{"compound": "an As vacancy with added H near the interface of Al2O3 on cation-terminated In0.5Ga0.5As(001)", "system": "2.0 Å into the In0.5Ga0.5As from interface 1, the upper cation-terminated (001) face of In0.5Ga0.5As against Al2O3", "method": "r²SCAN", "remark": "one site in one model; shallow levels aren't counted; includes a wider rearrangement of the stack", "q (E_VBM ≤ EF ≤ E_CBM, In₀.₅Ga₀.₅As) [e]": 0.00}